Calculated properties

formula & space group & case & theory & remark & result \\
\hline
GaSiO3 & P-31m & - & a search for hops corrected in HSE06 (with a learned potential, which alone relaxed some or all structures) & - & migration barrier for interstitial Cu along the easiest path, by HSE06 0.349 eV \\
Y15AuSi16 & Cmm2 & - & r²SCAN & - & volume 21.6 Å³ per atom \\
matlockite-type SrClF & P4/nmm & - & HSE & - & computed band gap 7.34 eV \\
strontium zinc nitride SrZn2N2 & P-3m1 & - & r²SCAN & - & volume 13.4 Å³ per atom \\
Pb2Lu2O7 & Fd-3m & - & HSE & - & magnetic moment 0.00 μB per atom \\
potassium copper hafnium telluride KCuHfTe3 & Cmcm & - & HSE & - & computed band gap 0.31 eV \\
tetragonal TlInTe2 & - & - & G0W0@r2SCAN (with r2SCAN's spin-orbit coupling added) & - & computed least direct gap by G0W0 with spin-orbit coupling 1.20 eV; computed excess of the least direct gap over the band gap by G0W0 with spin-orbit coupling 0.11 eV \\
Cu2ZnSiTe2S2 & C2 & - & DD-r2SCANH with spin-orbit coupling & - & computed band gap 1.71 eV \\
L12 Ni3Sn(221) & Pm-3m & spin-paired calculation & r²SCAN & - & surface energy 1.79 J/m² \\
antiperovskite Ca3SnO & Pm-3m & (100) surface & r²SCAN & - & adsorption energy of whole NH3 in r2SCAN -0.85 eV \\
HfCuGe & I4/mmm & - & r²SCAN & - & root-mean-square Fermi velocity 6.99 10⁵ m/s; plasma frequency along a 4.62 eV; plasma frequency along b 4.62 eV; plasma frequency along c 3.90 eV \\
Pd5B & P21/c & interstitial Br & r²SCAN & - & volume that one added Br atom takes up 27.5 Å³; change of the cell's net moment with one Br atom added 0.00 μB \\
magnesium beryllium telluride MgBeTe2 & I-42d & (110)-oriented surface & r²SCAN & - & surface energy 0.38 J/m² \\
SrAg4Al6 & P-6m2 & neutral Al vacancy, Al-rich & r²SCAN & - & formation energy 0.67 eV \\
CrB-type YSi & - & neon at an interstitial site & r²SCAN & - & binding energy of one added Ne atom -2.98 eV; volume that one added Ne atom takes up 12.3 Å³; change of the cell's net moment with one Ne atom added 0.00 μB \\
CoAsS & Pca21 & (010) surface & RPBE & on (010), C next to Co, O to S & barrier to splitting gaseous CO2 in RPBE 2.767 eV; energy of CO2's fragments side by side in RPBE 1.29 eV; transition-state energy for splitting CO2 in RPBE 2.77 eV \\